Calculated properties

At the RPBE level, Ru substituting for Al at the Σ7 (321)[-111] symmetric tilt grain boundary in CsCl-type NiAl (one solute atom per 0.92 nm²) (remark: not checked against measurements) shows a Rice-Wang change in work of separation per solute atom, solute at its most stable site on either fracture surface (negative if embrittling) of 0.29 eV.
At the r2SCAN+rVV10 level, SiH3(NMe2) adsorbed on α-quartz SiO2(10-10) with 7.6 vicinal silanols per nm² (coverage 0.76 per nm², intact) shows a shortest O-H···N hydrogen bond length, from surface H to acceptor N of 1.57 angstrom, a largest-magnitude change in Si-N bond length on adsorption (signed) of 0.039 angstrom and a largest-magnitude change in C-N bond length on adsorption (signed) of 0.023 angstrom.
At the RPBE on rescaled rev-vdW-DF2 geometries level, subsurface interstitial F under the stepped Ir(211) surface (1.4 F atoms/nm², most stable site 2.15 to 4.3 Å deep) (remark: the same calculation in rev-vdW-DF2 missed its lab check on pure metals; metastable, as a structure with a displaced host atom lies over 1 eV lower) shows an absorption energy of fluorine with respect to gaseous HF minus half a molecule of H<sub>2</sub> (negative values are exothermic) of 6.86 eV and an energy referenced to fluorine adsorbed on the surface of 7.04 eV.
According to r2SCAN ΔSCF on r2SCAN+rVV10 geometries, an O atom (bonded to C, and to 3 La of the surface) of intact adsorbed Mo(CO)6 on bare hexagonal La2O3(0001) (coverage 0.83 per nm²) (remark: its lab check passed, but had no case like this; a bond of the surface opens; a little less sure, as it converged slowly) has an O 1s binding energy (referenced to the vacuum level of the adsorbate-free surface, calibrated to one measured line) of 535.61 eV.
At the RPBE//rev-vdW-DF2 level, RuCl2(CO)3 adsorbed on Ru(0001) with a precoverage of 7.9 CO nm⁻² (1.02 nm² cell) (remark: the same calculation in rev-vdW-DF2 missed its lab check on clean surfaces; an adsorbed state may be short-lived; it may split as it lands) shows an adsorption energy penalty vs. the clean surface (positive = weaker binding) of 4.00 eV.
According to DD-PBE0 on HSE06 geometries, the hafnium–oxygen complex (Hf<sub>Zr</sub>–O<sub>i</sub>) in monoclinic zirconium(IV) oxide (charge +1, spin 1/2, about C1 symmetry, nucleus: Hf with 8 O at 2.04 to 2.81 Å, part of the defect, 2.81 Å from the atom with the most spin) (remark: this charge is never the stable one) has a net unpaired spin inside the atomic Voronoi polyhedron of -0.002 electrons.
At the rev-vdW-DF2 level, the splitting of adsorbed SiI<sub>3</sub>N(C(CH<sub>3</sub>)(NCH<sub>3</sub>))(CH<sub>3</sub>) into surface-bound SiI<sub>3</sub> and N,N'-dimethylacetamidinate fragments on the CoSi<sub>2</sub>(110) face terminated by both cobalt and silicon (Me-amd: N,N'-dimethylacetamidinate) (remark: this method missed its lab check; a lower, chelated state may have been missed; the saddle is mainly another motion than the bond's breaking; further bonds break past the saddle) shows an E<sub>a</sub> from the adsorbed reactant of 0.34 eV.
At the HSE06 level, the aluminum–lithium complex (Al<sub>Ga</sub>–Li<sub>Ga</sub>) in monoclinic gallium sesquioxide (charge +1, spin 3/2, on the Ga site with 4 O at a mean 1.84 Å and the Ga site with 6 O at a mean 2.00 Å, about C1 symmetry, nucleus: O with 2 Ga at 1.90 to 2.01 Å and 1 Li at 1.92 Å, 2.97 Å from the atom with the most spin) (remark: the ground state is unsure) shows a p-orbital spin population in the atom's PAW sphere of 0.666 electrons.
At the PBEsol level, in-plane diffusion of Zn in the Σ3 (111)/[1-10] symmetric tilt GB of BCC Mo (remark: the same calculation in r2SCAN missed its lab check) shows a Q = E<sub>f</sub> + E<sub>m</sub> along [1-10] (E<sub>f</sub> = 0 if no defect must form) of 1.91 eV, a Q = E<sub>f</sub> + E<sub>m</sub> along [11-2] (E<sub>f</sub> = 0 if no defect must form) of 1.91 eV, an activation energy difference relative to bulk diffusion, along the easiest direction of -2.27 eV and an E<sub>a</sub>,gb(min) − E<sub>a</sub>,bulk + ΔE<sub>seg</sub> of -2.78 eV.
According to HSE06, the V_PF complex close to the Al<sub>2</sub>O<sub>3</sub>/InP(001) (In-terminated) interface (2.0 Å into the InP from interface 1, its upper cation-terminated (001) face against Al<sub>2</sub>O<sub>3</sub>) (remark: one site in one model) has a total spin magnetization in charge state +2 of 0.00 μB, a closest-neighbor bond length of the F atom, to In, charge state +2 of 2.211 angstrom and an IAO charge of the F atom, charge state +2 of -0.56 e.
At the r2SCAN with semicore states level, an In atom (bonded to 6 O at 2.10 to 2.56 Å) in amorphous In-Ga oxide (In:Ga = 2:1) (defect-free, quenched sample 7) (remark: such values missed their lab check, which had only other elements; a learned potential made the glass; the sign means little, as η is near 1) shows a ¹¹⁵In NMR quadrupolar coupling parameter C_Q of 246 MHz.
At the RPBE//r2SCAN+rVV10 level, the reaction Hf(CH3COO)4* → Hf vacancy + Hf(CH3COO)4(g) at a top Hf atom (originally bonded to 6 F; already out on the surface, 6.3 Å from its lattice site) on fluorinated (-111)-oriented slab of monoclinic HfO<sub>2</sub> with 18.3 × 10¹⁴ fluorine atoms per cm² (with surface reconstruction, 1.31 nm² surface cell) (remark: not checked against measurements; crowded by its periodic images; includes a rearrangement of the surface; the surface has many rebuilt forms, and lower ones may exist; the surface is metastable, as it has a lower form) shows an energy cost of releasing the etch product from the surface into the gas phase of -0.32 eV.
At the r2SCAN+rVV10 with HSE06 band edges level, substitutional lanthanum on the lead site (La<sub>Pb</sub>) in B1 lead monosulfide (remark: a further charge may be stable; this method missed its lab check) shows a maximum stable charge state of 1 e and a lowest stable charge state q of 0.00 e.
At the BEEF-vdW on rescaled rev-vdW-DF2 geometries level, a single Ir_Rh defect on a site 2.2 Å under the stepped (211) surface of Rh (remark: the same calculation in rev-vdW-DF2 missed its lab check on pure metals) shows a substitution energy E<sub>sub</sub> (Ir on the Rh site, elemental solid reference states) of -0.05 eV and an impurity segregation energy, E(this site) − E(same site type 4.5 Å deep) of 0.01 eV.
According to RPBE on r2SCAN geometries, Sn substituted at the Cu position in non-crystalline Cu<sub>50</sub>Zr<sub>50</sub> (sample mean, one value per site) (remark: not checked against measurements; a learned potential made the glass; only 1 site gave a value; sites were chosen for an easy hop of the host's atom) has an E<sub>b</sub>(solute–V_Cu), neighbouring pair, positive for attraction of 0.55 eV.
At the r2SCAN on HSE06 geometries level, Ag on Al's site in wurtzite AlN in P63mc (charge -1, spin 1/2, about C3v symmetry, nucleus: Ag with 4 N at 2.14 to 2.18 Å, part of the defect, 2.14 Å from the atom with the most spin) (remark: transition-metal guests' couplings missed their lab check; the orbital term is left out, and may be large) shows an isotropic ¹⁰⁷Ag hf constant of 62.7 MHz and a ¹⁰⁷Ag dipolar hyperfine coupling T (A<sub>∥</sub> = a<sub>iso</sub> + 2T) of -25.7 MHz.
According to PBE0-D3(BJ) on r2SCAN+rVV10 geometries, the reaction Se-Se + HCl → Se-Cl + H-Se of one molecule with one Se-Se bond in amorphous GeSe2 (at one 2.35 Å bond picked as typical, with the attacked Se bonded to 1 Se and 1 Ge, and the leaving Se to 1 Se and 1 Ge at an angle of 96° to the bond) (remark: not checked against measurements; a learned potential made the glass) has a pre-reaction complex (PRC) formation energy from the free gas molecule and the empty glass host of -0.29 eV.
At the LC-ωPBE-D3(BJ)/SMD//B3LYP-D4 with no outer waters level, the aqueous conversion of [Cd(C2H5O7P2)(H2O)4]⁻ (octahedral, singlet, ligand bound by 2 phosphoryl O, protonated at alcohol O and phosphoryl O) to [Cd(C2H5O7P2)(H2O)5]⁻ (capped trigonal prismatic, singlet, ligand bound by 2 phosphoryl O, protonated at alcohol O and phosphoryl O) (balanced by liquid water; ligand, in any protonation state: 1-hydroxyethane-1,1-diphosphonate) (remark: not checked against measurements) shows a ΔG°(25 °C) of 16.9 kJ/mol.
At the r2SCAN with semicore states level, a Ga atom (bonded to 4 O at 1.79 to 1.99 Å) in amorphous Ga-Zn-O with Ga:Zn = 2:1 (pristine, quenched model 4) (remark: such values missed their lab check; a learned potential made the glass) shows a ⁷¹Ga quadrupole coupling constant (C_Q) of -33.7 MHz.
According to DD-PBE0 on HSE06 geometries, substitutional selenium on the silicon site (Se<sub>Si</sub>) in zinc-blende Si<sub>0.5</sub>Ge<sub>0.5</sub> in F-43m, No. 216 (an ordered alloy, charge +1, spin 1/2, about Td symmetry, nucleus: Ge with 4 Si at 2.40 Å, 6.6 Å from the atom with the most spin, mean of 12 alike) (remark: the isotropic part lacks core polarization) has an isotropic hyperfine coupling A<sub>iso</sub> of the ⁷³Ge nucleus of -2.85 MHz and a ⁷³Ge dipolar hyperfine constant T (A∥ = a<sub>iso</sub> + 2T) of 0.00 MHz.
According to rev-vdW-DF2//r2SCAN+rVV10, a neutral Al atom on Si's site in adsorbate-free Si(001)-(2×1) strained biaxially by +3.0% in the surface plane (surface cell area 2.51 nm²) (remark: r2SCAN+rVV10 missed its lab check; a bare dimer is flat rather than buckled in some state; a structure isn't fully relaxed; includes a rearrangement of the surface; on this stretched face a flat dimer may be lower; the reference has a trapped carrier, so it depends on that one's depth) has a third-layer segregation energy under a dimer row, referenced to the ninth layer, negative if favourable of -0.73 eV and a segregation energy from layer 9 to layer 4 (beneath a dimer row), negative if favorable of -1.08 eV.
According to ωB97X-D3(BJ), gaseous MoH2(OC6H5)Cp has an electric dipole magnitude of 1.85 D.
At the optB86b-vdW level, a bilayer of WSiGeN4 (N-Ge-N-W-N-Si-N from the bottom) on WSiGeN4 (N-Si-N-W-N-Ge-N from the bottom) in AbBcBbA BcCaCcB stacking (sites lettered from the bottom, anions in capitals) (remark: not checked against measurements) shows a VB edge position relative to E<sub>vac</sub> on the upper side of -5.002 eV and a CBM energy referenced to the top-surface vacuum level of -3.496 eV.
According to G0W0 from r2SCAN + r2SCAN relaxation energies, interstitial tantalum (Ta<sub>i</sub>) in silicon carbodiimide nitride in Aea2, No. 41 (remark: a lower state may be missing; spin-orbit coupling matters here, and is left out; less sure for a partly filled d or f shell; an unsure finite-size correction; the carriers may be the host's own; a charge may not be stable; the host's gap may be too narrow; not converged with the cell's size; not checked against measurements) has a charge-state transition level (3−/−) referenced to the VBM of 5.97 eV.